{"compound": "Pt2Mo-type VNi2", "space_group": "Immm", "system": "start: r²SCAN", "method": "G0W0@r²SCAN", "Z(EF) from r2SCAN-based G0W0": 0.63, "reduction in band dispersion at EF by G₀W₀ corrections to r²SCAN [%]": 21, "occupied bandwidth from G₀W₀ on top of r²SCAN [eV]": 9.32}